Computed values

- amorphous Ga₂O₃, O atom (bonded to 3 Ga; 2.87 Å from the defect) at an O vacancy (charge +2; the missing O was bonded to 3 Ga; nearest metals Ga at 1.7 Å, Ga at 2.1 Å, Ga at 2.8 Å, Ga at 3.1 Å and Ga at 3.6 Å): r2SCAN meta-GGA (remark: such values missed their lab check; a learned potential made the glass; includes a lasting rearrangement of the glass) quadrupole coupling C_Q of ¹⁷O 5.42 MHz, field-gradient asymmetry η 0.40